Computed values

Within r2SCAN ΔSCF on r2SCAN+rVV10 geometries, an O atom (in a molecule with no bond to the surface; bonded to H and C; accepting an H bond from O, donating an H bond to O) of intact adsorbed BuOH on SiO2 (amorphous, 4.1 surface OH per nm²) (at a coverage of 0.69/nm²) (remark: not checked against measurements; one small patch, and a learned potential made the glass; the surface is metastable, as it has a lower form) is found to have a core-level O 1s binding-energy shift (relative to O bonded to H and C in gaseous BuOH) of -0.18 eV, an initial-state part of the O 1s shift (relative to O bonded to H and C in gaseous BuOH) of 0.97 eV and a final-state (screening) part of the O 1s shift (relative to O bonded to H and C in gaseous BuOH) of -1.15 eV.
a free-standing (100) film of 6 cation layers cut from polar orthorhombic (Pca21) Hf0.5Zr0.5O2 (polar axis c, Hf and Zr in alternate planes, with 2 × (O replaced by 2 F) on each face per 26 Å² cell) was studied in PBEsol on r2SCAN+rVV10 geometries (remark: not checked against measurements), where its surface energy (mean of both faces, relative to the crystal and free HF and H2O at 0 K) equals -1.0 J/m2, its energy relative to the bulk monoclinic (P21/c) phase and free HF and H2O at 0 K equals -216.8 meV per cation, its energy of the crystal that it was cut from relative to the bulk monoclinic (P21/c) phase equals 55.2 meV per cation, its energy change from the bare film (per O replaced by 2 F, taking up HF and giving off H2O, negative if favorable) equals -2.045 eV and its vacuum level at the polarization's positive face minus that at its negative face equals -0.09 eV.
Within ωB97M-V//PBE0-D3(BJ), the gas-phase reaction Ga(iPr)3 + H2O → Ga(iPr)2(OH) + C3H8 (remark: not checked against measurements) is found to have a reaction enthalpy at 298 K of -94.6 kJ/mol, a Gibbs energy of reaction at 298 K and 1 bar of -102 kJ/mol, a Gibbs energy of reaction at 500 K and 1 bar of -109 kJ/mol and a Gibbs energy of reaction at 700 K and 1 bar of -115 kJ/mol.
Ge on Se's site in free-standing monolayer 2H-WSe2 was studied in rev-vdW-DF2 (remark: such values missed their lab check), where its transition level above valence band (+1/0) equals -0.14 eV, its transition level below conduction band (+1/0) equals 1.73 eV, its transition level relative to the vacuum level (+1/0) equals -5.45 eV, its transition level above valence band (0/-1) equals 0.76 eV, its transition level below conduction band (0/-1) equals 0.84 eV and its transition level relative to the vacuum level (0/-1) equals -4.55 eV.
Within scalar-relativistic MP2, a free pair of neutral copper and ruthenium atoms (lowest electronic state found, head-on collision, vs. center-of-mass energy) (remark: not checked against measurements) is found to have a distance of closest approach (at 1 eV) of 1.815 Å, a distance of closest approach (at 3 eV) of 1.705 Å, a distance of closest approach (at 300 eV) of 0.817 Å, a distance of closest approach (at 1000 eV) of 0.607 Å and a distance of closest approach (at 3000 eV) of 0.434 Å.
Within CCSD(T)//ωB97X-D3(BJ), the gas-phase reaction e + Si(O)H2 → SiH2 + O⁺ + 2e (remark: not checked against measurements) is found to have a thermochemical threshold energy at 0 K of 19.74 eV.
Within HSE06 on r2SCAN geometries, an O atom (bonded to 1 In and 2 Ga; 3.04 Å from the defect) at an O vacancy (charge +2; the missing O was bonded to 1 In and 2 Ga; nearest metals Ga at 1.9 Å, Ga at 2.0 Å, In at 2.6 Å, In at 3.0 Å and Zn at 3.5 Å) in reduced-density amorphous InGaZnO4 (ρ = 5.24 g cm⁻³) (remark: such values missed their lab check; a learned potential made the glass) is found to have a quadrupole coupling C_Q of ¹⁷O of 6.36 MHz.
Within ωB97M-V//r2SCAN+rVV10, the reaction SiH4 → SiH3* + H* (opening one of the surface's Si-Ge bonds) on H-terminated Si0.5Ge0.5(100)-(2×1) (one H per dimer atom) (1.22 nm² periodic slab model) (remark: not checked against measurements; one random arrangement of the alloy) is found to have a reaction energy (from the separated reactants to the adsorbed products) of -0.31 eV.
Within HSE06 on r2SCAN geometries, an O atom (bonded to 3 Ga; 3.44 Å from the defect) at an O vacancy (charge +2; the missing O was bonded to 1 In and 2 Ga; nearest metals Ga at 1.7 Å, Ga at 2.1 Å, In at 2.8 Å, Zn at 3.0 Å and Ga at 3.4 Å) in a-In–Ga–Zn–O with cation ratio In:Ga:Zn = 1:4:1 (remark: such values missed their lab check; a learned potential made the glass) is found to have a quadrupole coupling C_Q of ¹⁷O of 6.43 MHz.
the Σ11 (113)[1-10] symmetric tilt grain boundary in diamond-cubic C was studied in r2SCAN meta-GGA, where its radius of the largest interstitial hole, to the nearest nucleus equals 2.03 Å.
the gas-phase ion-pair formation e⁻ + CoI(CO)3 → CoI(CO)2⁻ + CO⁺ + e⁻ was studied in PBE0-D3(BJ)//ωB97X-D3(BJ) (remark: not checked against measurements; a ground state's spin is unsure), where its thermochemical threshold energy at 0 K equals 13.16 eV.
Within r2SCAN+rVV10, Si2H6/Mo(110), clean surface (intact molecule, surface coverage 0.89 nm^-2) (remark: partly dissociated, with a bond stretched by over 18%; at best metastable, as a reacted form is lower in r2SCAN+rVV10) is found to have a shortest bond from adsorbate Si to surface Mo of 2.48 Å, a shortest bond from adsorbate H to surface Mo of 1.83 Å, a largest change in Si-Si bond length on adsorption of 0.549 Å and a largest change in Si-H bond length on adsorption of 0.260 Å.
Al in solid solution in trigonal W2C (tungsten carbide) in P-31m (Δμ_i ≤ 0 and vacancy E_f ≥ 0 as the only bounds on the rich limits, no limits from other compounds) was studied in PBEsol on r2SCAN geometries (remark: the same calculation in r2SCAN missed its lab check), where its equilibrium activation energy of diffusion by W vacancies, from its most stable site (W-rich) equals 4.56 eV and its equilibrium activation energy of diffusion by W vacancies, from its most stable site (C-rich) equals 4.45 eV.
A Zn atom (bonded to 5 O; 3.98 Å from the defect) at interstitial H (charge -1; as a hydroxyl; nearest metals Zn at 2.4 Å, Zn at 2.5 Å, Ga at 2.8 Å, Ga at 2.9 Å and Zn at 2.9 Å) in a-In–Ga–Zn–O with cation ratio In:Ga:Zn = 1:3:6 was studied in r2SCAN meta-GGA (remark: not checked against measurements; a learned potential made the glass; it may ionize in a larger cell; metals trap two of the electrons, and in HSE06 such forms are almost never as stable as charge +1; without the cell's charged background, about 0.2 eV higher per unit of positive charge; with the core hole its sign may differ), where its initial-state Zn 1s binding-energy shift (relative to its element's mean in the defect-free film) equals -0.17 eV and its initial-state Zn 1s binding-energy shift (relative to the same atom without the defect) equals 0.01 eV.
Within r2SCAN ΔSCF on r2SCAN+rVV10 geometries, a C atom (bonded to H and 2 C, and to 2 W of the surface; one of 2 alike) of intact adsorbed pyrrole on clean W(110) (at a coverage of 0.88/nm²) (remark: not checked against measurements) is found to have a core-level C 1s binding-energy shift (relative to C bonded to H and 2 C in gaseous pyrrole, after adding the adsorbate-free surface's work function) of -0.66 eV, an initial-state part of the C 1s shift (relative to C bonded to H and 2 C in gaseous pyrrole, after adding the adsorbate-free surface's work function) of 2.53 eV and a final-state (screening) part of the C 1s shift (relative to C bonded to H and 2 C in gaseous pyrrole, after adding the adsorbate-free surface's work function) of -3.19 eV.
the reactant complex (RC) of the oxidative addition Ni(PF3)3(g) + HCl(g) → NiHCl(PF3)3(g) (S = 0) was studied in PW6B95-D3(BJ)//ωB97X-D3(BJ) (remark: not checked against measurements), where its enthalpy at 298 K relative to the separated reactants equals -31.1 kJ/mol.
The reaction O-H* + Sn(NMe2)4 → O-Sn(NMe2)3* + HNMe2 (first ligand exchange) on hydroxylated m-HfO2(-111) with 2.3 terminal and 2.3 bridging OH groups per nm² (1.31 nm² simulation cell) was studied in HSE06-D3(BJ)//r2SCAN+rVV10 (remark: r2SCAN+rVV10 missed its lab check on barriers), where its activation barrier (from the adsorbed state) equals 0.09 eV, its transition-state energy (relative to the separated reactants) equals -2.25 eV, its reverse barrier (from the adsorbed products) equals 0.93 eV and its overall barrier (largest rise from any state to a later one, desorption included) equals 0.65 eV.
Within r2SCAN+rVV10 on rescaled rev-vdW-DF2 geometries, substitutional Ru at the Al site 2.1 Å below the Al/Co-terminated CoAl(110) surface (remark: the same calculation in rev-vdW-DF2 missed its lab check on pure metals; the slab may have a lower magnetic state; magnetic, but relaxed without spin; reference state: magnetic, but relaxed without spin) is found to have a segregation energy (from the like site 4.1 Å deep, negative if this site is favored) of -0.50 eV.
Within PBEsol ΔSCF on r2SCAN+rVV10 geometries, a Si atom (in C3H9Si; bonded to 3 C, and to O of the surface) of the adsorbed product of the step O-H* + SiMe3(NMe2) → O-SiMe3* + HNMe2 on GaN(0001), with OH on three in four of the top Ga atoms and H2O on the rest (coverage 0.95 per nm²) (remark: its lab check passed, but had no case like this; the slab has an unscreened polarization field; the surface is metastable, as it has a lower form; the slab's own field lowers the top's lines by roughly 0.2 eV against the substrate's; the product may have lower forms) is found to have a core-level Si 2p3/2 binding energy (from the vacuum level of the adsorbate-free surface, calibrated to one measured line) of 105.23 eV.
A H–vacancy defect pair (H_i–V_La) in hexagonal La2O3 (in the q = -2 charge state) was studied in r2SCAN meta-GGA (remark: such values missed their lab check), where its initial-state O 1s binding-energy shift from the perfect crystal (one atom 3.8 Å from the defect's centre) equals -0.17 eV and its initial-state O 1s binding-energy shift from the perfect crystal (mean over 2 atoms 4.1 Å from the defect's centre) equals -0.11 eV.
Within r2SCAN+rVV10 with spin–orbit coupling, an adatom of Se on the Se face on free-standing monolayer WSSe (Janus 2H) (remark: such values missed their lab check) is found to have a transition level above valence band (0/-1) of 1.79 eV, a transition level below conduction band (0/-1) of -0.21 eV and a transition level relative to the vacuum level (0/-1) of -3.64 eV.
the gas-phase dissociative ionization e⁻ + MoF5(NHtBu) → MoF4(NHtBu) + F⁺ + 2 e⁻ was studied in r2SCAN-D4//ωB97X-D3(BJ) (remark: not checked against measurements), where its thermochemical threshold energy at 0 K equals 21.18 eV.
Within DD-PBE0, N_O in amorphous In-Ga-Zn-O (In:Ga:Zn = 10:1:1) (O site originally coordinated by Zn (2.03 Å) and three In (2.13, 2.16 and 2.37 Å)) (remark: a learned potential made the glass; not checked against measurements, and a related check on crystals missed; one site in one model) is found to have a reaction energy of filling the O vacancy (negative if favourable) (from ½N2, charge 0 when empty and -1 when filled, Fermi level at the conduction band minimum) of 0.67 eV and a reaction energy of filling the O vacancy (negative if favourable) (from ½N2, charge +2 when empty and -1 when filled, Fermi level at the conduction band minimum) of 0.58 eV.
the (112) slab of tetragonal MoSi2 with one Zn atom substituted at the Mo site 5.0 Å below its Si-terminated surface was studied in rev-vdW-DF2 (remark: this method missed its lab check on pure metals), where its substitution energy (Zn taken from solid Zn, Mo returned to solid Mo) equals 3.33 eV.